First-principles data

Task: estimate the DFT-PBEsol result for InGaAl2N4 [#187] (at 2 GPa).
Answer: volume 11.4 A^3/atom

Task: estimate the DFT-PBE result for GeSi6C6Sn [#160] (+2% uniaxial deformation along [11-20], cell otherwise fixed).
Answer: ⟨d_NN⟩ 1.950 Å, shortest Si–neighbor distance in the first coordination shell 1.851 Å and longest Si bond length in the first coordination shell 1.982 Å